ZnMoTeO6 in No. 18 was studied in r2SCAN+D4, where its magnetic moment per atom equals 0.00 Bohr magnetons per atom. Nb5C6 in No. 65 was studied in DFT (r2SCAN), where its magnetic moment per atom equals 0.00 Bohr magnetons per atom. Within r2SCAN+rVV10, Tl2TiO5 in No. 62 is found to have a magnetic moment per atom of 0.00 Bohr magnetons per atom. Within DFT (r2SCAN), TaCo8 in No. 162 is found to have a magnetic moment per atom of 1.45 Bohr magnetons per atom. double perovskite Sr2CaWO6 in No. 14 was studied in PBE0, where its magnetic moment per atom equals 0.00 Bohr magnetons per atom. LiIrIn2 in No. 225 was studied in DFT (PBEsol), where its magnetic moment per atom equals 0.00 Bohr magnetons per atom. Be7Si11C4N14 in No. 26 was studied in hybrid DFT (HSE06), where its magnetic moment per atom equals 0.00 Bohr magnetons per atom. Within DFT (PBEsol), Al2S3 in No. 60 is found to have a magnetic moment per atom of 0.00 Bohr magnetons per atom. Th4N5 in No. 166 was studied in DFT (r2SCAN), where its magnetic moment per atom equals 0.00 Bohr magnetons per atom. Mn2FeGa2Al in No. 129 was studied in DFT (r2SCAN) (remark: the magnetic order is undecided), where its magnetic moment per atom equals 0.00 Bohr magnetons per atom. Al2WO6 in No. 162 was studied in r2SCAN+U, where its magnetic moment per atom equals 0.00 Bohr magnetons per atom. Ho2ZrRe2Si3 in No. 63 was studied in DFT (r2SCAN) (remark: 4f moments left out), where its magnetic moment per atom equals 0.00 Bohr magnetons per atom. Within DFT (r2SCAN), KRh8Ga6Bi2 in No. 123 is found to have a magnetic moment per atom of 0.00 Bohr magnetons per atom. Within r2SCAN+rVV10, Cs4Nb20S41 in P3m1 (remark: the magnetic order is undecided) is found to have a magnetic moment per atom of 0.01 Bohr magnetons per atom. Yb2MgMnCo4Ni in No. 74 was studied in DFT (r2SCAN), where its magnetic moment per atom equals 1.11 Bohr magnetons per atom. NpB2 in No. 191 was studied in DFT (r2SCAN), where its magnetic moment per atom equals 0.96 Bohr magnetons per atom. In the lab, it shows a saturation moment per atom of 0.1 μB (AlB2 type, approximate, magnetization). Within r2SCAN+rVV10, ordered Sr0.5Ca0.5NiBN in No. 129 is found to have a magnetic moment per atom of 0.00 Bohr magnetons per atom. Within r2SCAN+rVV10, InSb3S6 in No. 36 is found to have a magnetic moment per atom of 0.00 Bohr magnetons per atom. Within vdW-DF3-opt2, Pb2OIF in Cmme is found to have a magnetic moment per atom of 0.00 Bohr magnetons per atom. Within r2SCAN+rVV10, SeO2 in No. 4 is found to have a magnetic moment per atom of 0.00 Bohr magnetons per atom. AgMo2(PO4)3 in No. 15 was studied in r2SCAN+rVV10, where its magnetic moment per atom equals 0.00 Bohr magnetons per atom. Within DFT (r2SCAN), Zn8Hf12N9 in No. 147 is found to have a magnetic moment per atom of 0.00 Bohr magnetons per atom. Within DFT (r2SCAN), ordered Ba0.75Ca0.25UPt2 in No. 35 is found to have a magnetic moment per atom of 0.00 Bohr magnetons per atom. Within r2SCAN+U, La4FeAl3O12 in No. 167 is found to have a magnetic moment per atom of 0.00 Bohr magnetons per atom. ordered Ba0.5Sr0.5Te0.5Se0.5 in No. 160 was studied in HSE06+D3, where its magnetic moment per atom equals 0.00 Bohr magnetons per atom. ZnP2 in No. 141 was studied in hybrid DFT (HSE06), where its magnetic moment per atom equals 0.00 Bohr magnetons per atom. Within DFT (r2SCAN), Lu3Mg2GaGe2O12 in I41/acd is found to have a magnetic moment per atom of 0.00 Bohr magnetons per atom. Within r2SCAN+rVV10, Zr2O3Te in No. 129 is found to have a magnetic moment per atom of 0.00 Bohr magnetons per atom. Within DFT (r2SCAN), Mo2Mn6Si2B3 in Pmmn is found to have a magnetic moment per atom of 0.00 Bohr magnetons per atom. TiTa5C2N in No. 8 was studied in DFT (r2SCAN), where its magnetic moment per atom equals 0.00 Bohr magnetons per atom. AlWO4 in No. 12 was studied in r2SCAN+U, where its magnetic moment per atom equals 0.00 Bohr magnetons per atom. Within hybrid DFT (HSE06), CaV3O8 in No. 12 (remark: the magnetic order is undecided) is found to have a magnetic moment per atom of 0.08 Bohr magnetons per atom.